Simulation summary

Within PBE0-D3(BJ), the gas-phase reaction Hf(MeCp)2Me(OMe) + HF → Hf(MeCp)2MeF + MeOH (remark: not checked against measurements) is found to have a ΔH_rxn at 298 K of -48.5 kJ mol⁻¹ and a ΔS_rxn at 298 K and 1 bar of 26 J/(mol K).

the gas-phase reaction PH2(NHtBu) → PH + tBuNH2 was studied in r2SCAN-D4//PBE0-D3(BJ) (remark: not checked against measurements), where its ΔH_rxn at 298 K equals 195.7 kJ mol⁻¹.

the gas-phase reaction LaMe3 + NH3 → LaMe2(NH2) + CH4 was studied in CCSD(T)//PBE0-D3(BJ) (remark: not checked against measurements), where its ΔH_rxn at 298 K equals -119.6 kJ mol⁻¹.

Within PBE0-D3(BJ)//ωB97X-D3(BJ), the gas-phase abstraction Ru(C6H6)(chd) + NH2 → Ru(cyclo[CH2CHCHCHCHCH])(C6H6) + NH3 (chd: 1,3-cyclohexadiene) (remark: the same calculation in ωB97M-V missed its lab check on transition metals' reaction enthalpies) is found to have a Δ_rH(298 K) of -87.3 kJ mol⁻¹.

the gas-phase reaction RuCp2 + NH3 → RuCp(NH2) + CpH was studied in PBE0-D3(BJ) (remark: not checked against measurements), where its ΔH_rxn at 298 K equals 298.2 kJ mol⁻¹ and its ΔS_rxn at 298 K and 1 bar equals 67 J/(mol K).

the gas-phase reaction GeCl3(OtBu) → GeCl3(OH) + Me2C=CH2 was studied in ωB97M(2)//PBE0-D3(BJ) (remark: not checked against measurements), where its ΔH_rxn at 298 K equals 68.3 kJ mol⁻¹.

the gas-phase reaction Al(CH3)3 + Si(OCH3)(OSiH3)3 → Al(CH3O)(CH3)2 + Si(CH3)(OSiH3)3 (second reactant: a molecular model of a methoxy group; surface modeled: silica) was studied in PW6B95-D3(BJ)//ωB97X-D3(BJ) (remark: not checked against measurements), where its Δ_rH(298 K) equals -38.3 kJ mol⁻¹.

the gas-phase reaction MoOF4 + Si(NH2)4 → MoO(NH2)F3 + SiF(NH2)3 (second reactant: a molecular model of an amino group; surface modeled: silicon nitride) was studied in ωB97M-V//ωB97X-D3(BJ) (remark: not checked against measurements), where its Δ_rH(298 K) equals -43.0 kJ mol⁻¹, its molar Gibbs energy change on reaction at 100 °C and a pressure of 1 bar equals -56.7 kJ mol⁻¹, its molar Gibbs energy change on reaction at 200 °C and a pressure of 1 bar equals -60.0 kJ mol⁻¹, its molar Gibbs energy change on reaction at 300 °C and a pressure of 1 bar equals -63.3 kJ mol⁻¹ and its molar Gibbs energy change on reaction at 400 °C and a pressure of 1 bar equals -66.5 kJ mol⁻¹.

Within r2SCAN-D4//ωB97X-D3(BJ), the homogeneous gas-phase silylation step MoO2Br2 + SiH4 → MoO2(SiH3)Br + HBr (remark: not checked against measurements; a species has a lower, rearranged form) is found to have a Δ_rH(298 K) of 126.4 kJ mol⁻¹.

the gas-phase oxidative-addition pathway from Rh(CH2CHCH2)(CO)2 + HI to RhH(CH2CHCH2)I(CO)2 was studied in CCSD(T)//ωB97X-D3(BJ) (remark: the same calculation in ωB97M-V missed its lab check on transition metals' reaction enthalpies; the path may end in a higher isomer of the product), where its Δ_rH(298 K) equals -66.2 kJ mol⁻¹.

Within optB88-vdW//PBE0-D3(BJ), the gas-phase reaction ZrI3 → ZrI2 + I (remark: not checked against measurements; a ground state's spin is unsure) is found to have a Δ_rH(298 K) of 364.0 kJ mol⁻¹.

Within r2SCAN-D4//PBE0-D3(BJ), the gas-phase reaction BH2(OiPr) → BH3 + Me2CO (remark: not checked against measurements) is found to have a ΔH_rxn at 298 K of 205.7 kJ mol⁻¹.

Within PBE0-D3(BJ)//ωB97X-D3(BJ), the gas-phase silylation SiH2I2 + Si2H6 → SiH3SiHI2 + SiH4 (remark: not checked against measurements) is found to have a Δ_rH(298 K) of -9.4 kJ mol⁻¹.

the gas-phase reaction YMe3 + H2O → YMe2(OH) + CH4 was studied in ωB97M(2)//PBE0-D3(BJ) (remark: not checked against measurements), where its ΔH_rxn at 298 K equals -205.6 kJ mol⁻¹.

the gas-phase reaction WBr3 → WBr2 + Br was studied in CCSD(T)//PBE0-D3(BJ) (remark: not checked against measurements; a ground state's spin is unsure), where its Δ_rH(298 K) equals 361.2 kJ mol⁻¹.

Within CCSD(T)//PBE0-D3(BJ), the gas-phase reaction HfCl3(NEt2) → HfHCl3 + EtN=CHMe (remark: not checked against measurements) is found to have a ΔH_rxn at 298 K of 217.1 kJ mol⁻¹.

the gas-phase reaction NbI5 + NH3 → NbI4(NH2) + HI was studied in ωB97M(2)//PBE0-D3(BJ) (remark: not checked against measurements), where its ΔH_rxn at 298 K equals 36.7 kJ mol⁻¹.

the gas-phase reaction Al(CH3CH(CH2)CH3)2(N(CH3)2) → AlH(CH3CH(CH2)CH3)(N(CH3)2) + CH3C(CH2)CH3 was studied in RPBE//PBE0-D3(BJ) (remark: the same calculation in ωB97M-V missed its lab check), where its Δ_rH(298 K) equals 54.3 kJ mol⁻¹.

Within CCSD(T)//PBE0-D3(BJ), the gas-phase reaction SiMe(NMe2)3 → SiHMe(NMe2)2 + MeN=CH2 (remark: not checked against measurements) is found to have a ΔH_rxn at 298 K of 159.7 kJ mol⁻¹.

Within ωB97M-V//PBE0-D3(BJ), the gas-phase reaction P(OEt)3 + NH3 → P(NH2)(OEt)2 + EtOH (remark: not checked against measurements) is found to have a ΔH_rxn at 298 K of 39.1 kJ mol⁻¹, a Gibbs energy change on reaction at 298 K and 1 bar of 30 kJ mol⁻¹, a Gibbs energy change on reaction at 500 K and 1 bar of 22 kJ mol⁻¹ and a Gibbs energy change on reaction at 700 K and 1 bar of 13 kJ mol⁻¹.

Within CCSD(T)//PBE0-D3(BJ), the gas-phase reaction LaCp3 + HF → LaCp2F + CpH (remark: not checked against measurements) is found to have a ΔH_rxn at 298 K of 0.4 kJ mol⁻¹.

Within r2SCAN-D4//PBE0-D3(BJ), the gas-phase reaction P(NMe2)3 → PH(NMe2)2 + MeN=CH2 (remark: not checked against measurements) is found to have a ΔH_rxn at 298 K of 115.8 kJ mol⁻¹.

the gas-phase reaction Ru(chd)(CO)2 + Si(OH)3(Si(OH)3) → Ru(Si(OH)3)2(chd)(CO)2 (second reactant: a molecular model of an oxygen vacancy, which is an Si-Si bond; surface modeled: silica; chd: 1,3-cyclohexadiene) was studied in PW6B95-D3(BJ)//ωB97X-D3(BJ) (remark: not checked against measurements), where its Δ_rH(298 K) equals -172.3 kJ mol⁻¹.

Within r2SCAN-D4//PBE0-D3(BJ), the gas-phase reaction Ni(dmamp)2 + H2 → NiH(dmamp) + Hdmamp (dmamp: 1-dimethylamino-2-methyl-2-propoxo) (remark: not checked against measurements; a ground state's spin is unsure; the program warned about an electronic state) is found to have a ΔH_rxn at 298 K of 171.1 kJ mol⁻¹.